{"compound": "La₂Fe₁₇", "space_group": "R3̄m, no. 166", "system": "+1% biaxial strain in the (0001) plane", "method": "PBEsol", "net magnetic moment μ [μB per atom]": 1.64}
{"compound": "PtPd₃Ni₄", "space_group": "Cm, no. 8", "system": "spins ferromagnetic", "method": "N12", "net magnetic moment μ [μB per atom]": 0.49}
{"compound": "double perovskite Ba₂MnWO₆", "method": "vdW-DF-cx", "remark": "not the ground state", "net magnetic moment μ [μB per atom]": 0.50}
{"compound": "RbKMoCl₄Br₂", "space_group": "C2, no. 5", "system": "+1.2% uniaxial strain along [001]", "method": "HSE06", "net magnetic moment μ [μB per atom]": 0.22}